When NiWO$_4$ (space group #13) (under biaxial strain of +1.5% in the (100) plane) is calculated with PBEsol+DMFT (remark: not the ground state), the maximum long-time d-shell magnetic moment in the paramagnetic phase is 1.858 Bohr magnetons and the max. d-shell μ$_{inst}$ is 1.901 Bohr magnetons. When scheelite-type LuVO$_4$ (space group #88) is calculated with HSE06, the lattice parameter a is 4.982 angstrom, the unit-cell edge length c is 11.07 angstrom, the mass density is 7.006 g/cm3, the mean nearest-neighbour distance is 1.815 angstrom and the average distance from V to its 4 nearest neighbors is 1.714 angstrom. When LuVO4 (zircon-type, I41/amd) is measured, the density is 6.266 g/cm³ (single crystal, 296 K, X-ray density, single-crystal X-ray diffraction).